| Formula | Space group | System | Method | MLIP-BTE ⟨κ_lat⟩ at 300 K [W/(m·K)] | Lattice thermal conductivity along the most conductive direction at 300 K from the Boltzmann transport equation with a machine-learned potential [W/(m·K)] | Smallest eigenvalue of κ_lat (ML potential, phonon BTE, T = 300 K) [W/(m·K)] | Anisotropy factor κ_lat(max)/κ_lat(min) at T = 300 K from the BTE with MLIP force constants | κ_L,avg (300 K, isotopically pure, BTE, MLIP) [W/(m·K)] | Average phonon linewidth-to-frequency ratio at 300 K from the Boltzmann transport equation with a machine-learned interatomic potential [%] | observed |
|---|---|---|---|---|---|---|---|---|---|---|
| NaGe3P3 | Pmc21 | temperature: 300 | Boltzmann equation in PET-MAD, on a structure that the potential relaxed and DFT didn't | 3.95 | 9.09 | 0.83 | 11.00 | 4.10 | 1.23 | - |
| gallium(III) nitride (GaN) | P6_3mc | temperature: 300 | Boltzmann equation in PET-MAD, on a structure that the potential relaxed and DFT didn't | 213.14 | 213.29 | 213.07 | 1.00 | 288.64 | 0.17 | GaN (wurtzite, P63mc): thermal conductivity = 2.25 W/(cm K), or 225 W/(m K) (300 K) |
| Be1 Mg1 O4 Zn2 | I-42m | temperature: 300 | Boltzmann equation in PET-MAD, on a structure that the potential relaxed and DFT didn't | 27.80 | 29.99 | 23.42 | 1.28 | 30.18 | 0.70 | - |
| Mg3MoN4 | Pmn21 | temperature: 300, grain: 20 | Boltzmann equation in PET-MAD, on a structure that the potential relaxed and DFT didn't | 36.65 | 40.19 | 30.51 | 1.32 | 39.42 | 0.70 | - |